Formula  Space group  System  Functional  Result
L12 LaPd3  -  (111) surface  r²SCAN  E_surf 1.22 J m-2
Sr4Cu2O7  C2/m  -  r²SCAN  cell volume per atom 16.2 Å³/atom
BaLa2O4  Pnma  -  r2SCAN (on a learned potential's structures, which DFT didn't relax again where its forces were small, with any size correction from that potential's own relaxations)  copper interstitial migration energy along the most favorable pathway 1.20 eV
Hf2Si  I4/mcm  (112) surface  GGA-PBEsol  workfunction 3.63 eV